Computed values

a single C atom adsorbed on Ag(110) was studied in transition-state theory on RPBE with r2SCAN+rVV10's prefactor (remark: the same calculation in r2SCAN+rVV10 missed its lab check on barriers; the adatom is metastable, as it's lower once it enters or rearranges the surface), where its surface-diffusion hop rate per path, lowest-barrier direction, 25 °C equals 4.4e+09 s⁻¹, its surface-diffusion hop rate per path, lowest-barrier direction, 100 °C equals 1.9e+10 s⁻¹, its surface-diffusion hop rate per path, lowest-barrier direction, 250 °C equals 9.7e+10 s⁻¹ and its surface-diffusion hop rate per path, lowest-barrier direction, 400 °C equals 2.4e+11 s⁻¹. a single Pt adatom on monolayer h-BN under 1.5% of biaxial tension was studied in transition-state theory on r2SCAN+rVV10 (remark: this method missed its lab check on barriers), where its surface-diffusion hop rate per path, lowest-barrier direction, 25 °C equals 4.4 s⁻¹, its surface-diffusion hop rate per path, lowest-barrier direction, 100 °C equals 940 s⁻¹, its surface-diffusion hop rate per path, lowest-barrier direction, 250 °C equals 420000 s⁻¹ and its surface-diffusion hop rate per path, lowest-barrier direction, 400 °C equals 1.3e+07 s⁻¹.